Computed values

compound, space group, system, theory, remark, result
Ag2Al, Cmcm, -, DFT-r2SCAN, -, intermediate-to-maximum principal plasma frequency ratio 0.95; fraction of incident solar radiation absorbed by a flat surface 26 %; Q_LSP (−ε′/ε″) at 1064 nm 1.60; R(1064 nm) 86 %; absolute reflectance anisotropy between polarizations at 1064 nm 11 points
Th2Te5, Cmcm, -, r²SCAN+D4, -, intermediate-to-maximum principal plasma frequency ratio 0.99; fraction of incident solar radiation absorbed by a flat surface 58 %
BaPd, Cmcm, -, DFT-r2SCAN, -, intermediate-to-maximum principal plasma frequency ratio 0.71; fraction of incident solar radiation absorbed by a flat surface 53 %; luminous transmittance in daylight (10 nm film) 38 %; Q_LSP (−ε′/ε″) at 633 nm 0.00; R(633 nm) 42 %; absolute reflectance anisotropy between polarizations at 633 nm 15 points
LiGe, P2/m, -, DFT-r2SCAN, -, intermediate-to-maximum principal plasma frequency ratio 0.81; fraction of incident solar radiation absorbed by a flat surface 29 %; luminous transmittance in daylight (10 nm film) 29 %; Q_LSP (−ε′/ε″) at 633 nm 1.22; R(633 nm) 67 %; absolute reflectance anisotropy between polarizations at 633 nm 53 points
Ti3Ta2N4, P-3m1, -, DFT-r2SCAN, -, intermediate-to-maximum principal plasma frequency ratio 1; fraction of incident solar radiation absorbed by a flat surface 33 %; luminous transmittance in daylight (10 nm film) 43 %; Q_LSP (−ε′/ε″) at 633 nm 0.67; R(633 nm) 59 %; absolute reflectance anisotropy between polarizations at 633 nm 19 points
Na4CaPd, Cmcm, -, DFT-r2SCAN, -, intermediate-to-maximum principal plasma frequency ratio 0.87; fraction of incident solar radiation absorbed by a flat surface 19 %; luminous transmittance in daylight (10 nm film) 70 %; Q_LSP (−ε′/ε″) at 633 nm 2.95; R(633 nm) 82 %; absolute reflectance anisotropy between polarizations at 633 nm 7 points
BaTi5N6, P4/nmm, -, DFT-r2SCAN, -, intermediate-to-maximum principal plasma frequency ratio 1; fraction of incident solar radiation absorbed by a flat surface 51 %; luminous transmittance in daylight (10 nm film) 63 %; Q_LSP (−ε′/ε″) at 633 nm 0.33; R(633 nm) 46 %; absolute reflectance anisotropy between polarizations at 633 nm 20 points
Dy4MgRu, F-43m, -, DFT-r2SCAN, -, intermediate-to-maximum principal plasma frequency ratio 1; fraction of incident solar radiation absorbed by a flat surface 40 %; luminous transmittance in daylight (10 nm film) 20 %; Q_LSP (−ε′/ε″) at 633 nm 0.00; R(633 nm) 54 %; absolute reflectance anisotropy between polarizations at 633 nm 0 points
CuAl3, Cmcm, -, DFT-r2SCAN, -, intermediate-to-maximum principal plasma frequency ratio 0.85; fraction of incident solar radiation absorbed by a flat surface 25 %; luminous transmittance in daylight (10 nm film) 13 %; Q_LSP (−ε′/ε″) at 350 nm 1.29; R(350 nm) 74 %; absolute reflectance anisotropy between polarizations at 350 nm 2 points
La8Pt3Te5, R-3m, -, DFT-r2SCAN, -, intermediate-to-maximum principal plasma frequency ratio 1; fraction of incident solar radiation absorbed by a flat surface 59 %; luminous transmittance in daylight (10 nm film) 69 %; Q_LSP (−ε′/ε″) at 633 nm 0.00; R(633 nm) 18 %; absolute reflectance anisotropy between polarizations at 633 nm 7 points
AgZnAl4, P63/mmc, -, DFT-r2SCAN, -, intermediate-to-maximum principal plasma frequency ratio 0.90; fraction of incident solar radiation absorbed by a flat surface 15 %; luminous transmittance in daylight (10 nm film) 10 %; Q_LSP (−ε′/ε″) at 633 nm 1.47; R(633 nm) 84 %; absolute reflectance anisotropy between polarizations at 633 nm 15 points
Sc4AsS3, I4/mmm, -, DFT-r2SCAN, -, intermediate-to-maximum principal plasma frequency ratio 1; fraction of incident solar radiation absorbed by a flat surface 42 %; luminous transmittance in daylight (200 nm film) 3 %; Q_LSP (−ε′/ε″) at 555 nm 0.00; R(555 nm) 11 %; absolute reflectance anisotropy between polarizations at 555 nm 0 points
PtTe8, Fmmm, -, DFT-r2SCAN, -, intermediate-to-maximum principal plasma frequency ratio 0.91; fraction of incident solar radiation absorbed by a flat surface 29 %; luminous transmittance in daylight (10 nm film) 20 %; Q_LSP (−ε′/ε″) at 633 nm 0.65; R(633 nm) 72 %; absolute reflectance anisotropy between polarizations at 633 nm 21 points
Zr13Re2, I4/m, -, DFT-r2SCAN, -, intermediate-to-maximum principal plasma frequency ratio 1; fraction of incident solar radiation absorbed by a flat surface 39 %; luminous transmittance in daylight (10 nm film) 24 %; Q_LSP (−ε′/ε″) at 633 nm 0.05; R(633 nm) 54 %; absolute reflectance anisotropy between polarizations at 633 nm 2 points
PdAl3O6H2, P-3m1, -, DFT-r2SCAN, -, intermediate-to-maximum principal plasma frequency ratio 1; fraction of incident solar radiation absorbed by a flat surface 76 %; luminous transmittance in daylight (200 nm film) 17 %; Q_LSP (−ε′/ε″) at 555 nm 0.00; R(555 nm) 11 %; absolute reflectance anisotropy between polarizations at 555 nm 5 points
Mg2Zn, Pnnm, -, DFT-r2SCAN, -, intermediate-to-maximum principal plasma frequency ratio 0.92; fraction of incident solar radiation absorbed by a flat surface 15 %; luminous transmittance in daylight (10 nm film) 16 %; Q_LSP (−ε′/ε″) at 633 nm 1.89; R(633 nm) 87 %; absolute reflectance anisotropy between polarizations at 633 nm 3 points
LiMg6Ga3, P63mc, -, DFT-r2SCAN, -, intermediate-to-maximum principal plasma frequency ratio 0.99; fraction of incident solar radiation absorbed by a flat surface 24 %; luminous transmittance in daylight (10 nm film) 15 %; Q_LSP (−ε′/ε″) at 300 nm 2.11; R(300 nm) 77 %; absolute reflectance anisotropy between polarizations at 300 nm 11 points
Hf4CN3, R-3m, -, DFT-r2SCAN, -, intermediate-to-maximum principal plasma frequency ratio 1; fraction of incident solar radiation absorbed by a flat surface 20 %; luminous transmittance in daylight (10 nm film) 73 %; Q_LSP (−ε′/ε″) at 532 nm 3.07; R(532 nm) 79 %; absolute reflectance anisotropy between polarizations at 532 nm 1 points
Be12SiB6, Pmm2, -, DFT-r2SCAN, -, intermediate-to-maximum principal plasma frequency ratio 1; fraction of incident solar radiation absorbed by a flat surface 52 %; luminous transmittance in daylight (10 nm film) 59 %; Q_LSP (−ε′/ε″) at 633 nm 0.16; R(633 nm) 37 %; absolute reflectance anisotropy between polarizations at 633 nm 21 points
BaMgSnBi, I4/mmm, -, r²SCAN+rVV10, -, intermediate-to-maximum principal plasma frequency ratio 1; fraction of incident solar radiation absorbed by a flat surface 56 %; luminous transmittance in daylight (10 nm film) 48 %; Q_LSP (−ε′/ε″) at 1550 nm 1.50; R(1550 nm) 68 %; absolute reflectance anisotropy between polarizations at 1550 nm 54 points
Pd2Cu5Be5, P4/mmm, -, DFT-r2SCAN, -, intermediate-to-maximum principal plasma frequency ratio 1; fraction of incident solar radiation absorbed by a flat surface 20 %; luminous transmittance in daylight (10 nm film) 37 %; Q_LSP (−ε′/ε″) at 532 nm 1.60; R(532 nm) 75 %; absolute reflectance anisotropy between polarizations at 532 nm 7 points
AuHgIn, R-3m, -, DFT-r2SCAN, -, intermediate-to-maximum principal plasma frequency ratio 1; fraction of incident solar radiation absorbed by a flat surface 19 %; luminous transmittance in daylight (10 nm film) 19 %; Q_LSP (−ε′/ε″) at 350 nm 2.49; R(350 nm) 78 %; absolute reflectance anisotropy between polarizations at 350 nm 2 points
Li2Ba3Fe4As6, Fmmm, "wavelength: 5000, thickness: 10", DFT-r2SCAN, "only rough, in a semimetal", intermediate-to-maximum principal plasma frequency ratio 0.99
PtZn3, Pm-3m, -, DFT-r2SCAN, -, intermediate-to-maximum principal plasma frequency ratio 1; fraction of incident solar radiation absorbed by a flat surface 22 %; luminous transmittance in daylight (10 nm film) 30 %; Q_LSP (−ε′/ε″) at 633 nm 0.87; R(633 nm) 67 %; absolute reflectance anisotropy between polarizations at 633 nm 0 points
YIrO5, C2/c, -, DFT-r2SCAN, -, intermediate-to-maximum principal plasma frequency ratio 0.88; fraction of incident solar radiation absorbed by a flat surface 70 %; luminous transmittance in daylight (10 nm film) 44 %; Q_LSP (−ε′/ε″) at 633 nm 0.00; R(633 nm) 36 %; absolute reflectance anisotropy between polarizations at 633 nm 9 points
Rb3AgAu3, Imm2, -, DFT-r2SCAN, -, intermediate-to-maximum principal plasma frequency ratio 0.43; fraction of incident solar radiation absorbed by a flat surface 53 %; Q_LSP (−ε′/ε″) at 1064 nm 0.79; R(1064 nm) 60 %; absolute reflectance anisotropy between polarizations at 1064 nm 45 points
Ca2SmRh, P3m1, -, DFT-r2SCAN, -, intermediate-to-maximum principal plasma frequency ratio 1; fraction of incident solar radiation absorbed by a flat surface 44 %; luminous transmittance in daylight (10 nm film) 38 %; Q_LSP (−ε′/ε″) at 633 nm 0.27; R(633 nm) 51 %; absolute reflectance anisotropy between polarizations at 633 nm 4 points
CaNd2NS2, P-3m1, -, DFT-r2SCAN, -, intermediate-to-maximum principal plasma frequency ratio 1; fraction of incident solar radiation absorbed by a flat surface 64 %; luminous transmittance in daylight (10 nm film) 79 %; Q_LSP (−ε′/ε″) at 633 nm 0.10; R(633 nm) 25 %; absolute reflectance anisotropy between polarizations at 633 nm 28 points
CsAu3, R-3m, -, DFT-r2SCAN, -, intermediate-to-maximum principal plasma frequency ratio 1; fraction of incident solar radiation absorbed by a flat surface 42 %; luminous transmittance in daylight (10 nm film) 67 %; Q_LSP (−ε′/ε″) at 633 nm 0.99; R(633 nm) 51 %; absolute reflectance anisotropy between polarizations at 633 nm 57 points
Sc6Sb2SeBr6, P-31m, -, DFT-r2SCAN, -, intermediate-to-maximum principal plasma frequency ratio 1; fraction of incident solar radiation absorbed by a flat surface 66 %; luminous transmittance in daylight (200 nm film) 7 %; Q_LSP (−ε′/ε″) at 555 nm 0.00; R(555 nm) 18 %; absolute reflectance anisotropy between polarizations at 555 nm 13 points
Al2WN3, P3m1, -, DFT-r2SCAN, -, intermediate-to-maximum principal plasma frequency ratio 1; fraction of incident solar radiation absorbed by a flat surface 71 %; luminous transmittance in daylight (200 nm film) 4 %; Q_LSP (−ε′/ε″) at 555 nm 0.00; R(555 nm) 25 %; absolute reflectance anisotropy between polarizations at 555 nm 3 points
Cu4Zn3Sn, Im-3m, -, DFT-r2SCAN, -, intermediate-to-maximum principal plasma frequency ratio 1; fraction of incident solar radiation absorbed by a flat surface 27 %; luminous transmittance in daylight (10 nm film) 16 %; Q_LSP (−ε′/ε″) at 633 nm 0.47; R(633 nm) 69 %; absolute reflectance anisotropy between polarizations at 633 nm 0 points